Computed values

[RPA@r2SCAN] Au₂Ga in Fm3̄m, cubic: heat of formation = -0.05 eV atom⁻¹
[SCAN+rVV10] AgGaS₂ in P3m1, trigonal, under uniaxial strain of +1.5% in the [112̄0] direction (remark: doubtful): hole effective mass mh* harmonically averaged over directions = 0.573 m₀
[TM] Lu₃O in P6₃/mcm, hexagonal: D(E) averaged from about 0.2 eV below to about 0.2 eV above EF = 0.905 states/eV per atom
[DFT-HSE06] LuZnPO in R-3m: heat of formation = -1.96 eV atom⁻¹
[PET-OMat-S (machine-learned potential)] CaCuSe₄Zn₂ in I4̄2m, tetragonal (remark: without LO-TO splitting): top zone-centre optical mode = 211 cm^-1
[DFT-PBEsol] Cu₆Ti₂W in P6/mmm, hexagonal: D(E) averaged from about 0.2 eV below to about 0.2 eV above EF = 0.362 states/eV per atom
[DFT-PBEsol] CuMnZr₂ in Immm, orthorhombic, under biaxial strain of +1.5% in the (001) plane: D(E) averaged from about 0.4 eV below to about 0.4 eV above EF = 0.907 states/eV per atom, strain energy = 4.093 meV/atom, average in-plane stress (tensile positive) = 2.943 GPa
[PET-OMat-S (machine-learned potential)] STi in P6̄m2, hexagonal: C44 = 145.1 GPa, polycrystalline Poisson's ratio ν (Hill average) = 0.198, speed of sound (longitudinal, polycrystalline) = 7.890 km s⁻¹, polycrystalline shear wave velocity = 4.840 km s⁻¹, ΘD (elastic) = 646.1 K
[r2SCAN+SOC] IrSi in P2₁/c, monoclinic: D(E) averaged from about 0.2 eV below to about 0.2 eV above EF = 0.091 states/eV per atom
[rVV10] TiMoCo6 in P-6m2: calculated band gap = 0.00 eV
[PET-OMat-S (machine-learned potential)] AlNi₆Se₂ in I4mm, tetragonal: lowest optical phonon frequency at Γ (imaginary shown as negative) = 79.94 cm^-1
[HSE06+D3(BJ)] C₂₀H₁₈F₂N₂O₄ in P1̄, triclinic, under 0.5 GPa (remark: doubtful: the cell isn't fully relaxed): calculated band gap = 2.23 eV